DFT results

TiAu4 (I4/m), uniaxially strained by -0.75% along [100] by MACE-MPA-0 (machine-learned potential) (remark: without LO-TO splitting) -> highest-frequency Γ mode without LO–TO splitting 179 cm-1
BaRhZn2 (R3m), same cell size and shape as BaRhCu2 by HSE06 -> DOS within ~0.2 eV of EF 0.417 states/eV per atom, average Fermi velocity 4.622 10⁵ m/s
NaICl2 (C2/c) by PBEsol -> average volume per atom 30.0 Å³/atom
Sc4Se5S (Pm) by optB88-vdW (remark: doubtful: it includes the strain energy of another functional's geometry) -> formation enthalpy -1.83 eV atom⁻¹